Simulation summary

## the reaction CH3C(O)O* + O* → CH2C(O)O* + OH* on Mo(110)
RPBE//rev-vdW-DF2 results
remark: not checked against measurements
reaction energy (each species adsorbed separately): 1.03 eV

## Cl-transfer step from adsorbed RuCl4 to the Ru(0001) surface, RuCl4* → RuCl3* + Cl*
rev-vdW-DF2 results
remark: this method puts whole depositions too far uphill
reaction energy (each species adsorbed separately): -0.07 eV